DFT results

O vacancy near the interface of amorphous SiO2 on single-layer MoS2, 1.8 Å into the amorphous SiO2 from interface 1, at a site bonded to 2 Si; r2SCAN+rVV10 (remark: one site in one model; shallow levels aren't counted; includes a wider rearrangement of the stack); most stable charge state for E_F at the valence band maximum of monolayer MoS2: 2 e; q_stable (E_F = E_CBM of monolayer MoS2): 0.00 e